rev-vdW-DF2 gives the dissociation of adsorbed CH3CH into adsorbed CH2CH and H on Ru(0001) (remark: this method missed its lab check) a reaction barrier measured from the adsorbed reactant of 0.31 eV. r2SCAN+rVV10//rev-vdW-DF2 gives the acac-release step SiH3OC(CH3)(CHC(CH3)(O))* ⟶ acac* + SiH3* at the Mo(321) surface (acac: acetylacetonate) (remark: the same calculation in rev-vdW-DF2 missed its lab check; a lower, chelated state may have been missed; it probably has a faster way to split) a reaction barrier measured from the adsorbed reactant of 0.24 eV.